{"formula": "Al5Fe2Ti", "sg": "I4/mmm", "case": "non-spin-polarized", "xc": "r²SCAN", "cell volume per atom [Å³/atom]": 13.7}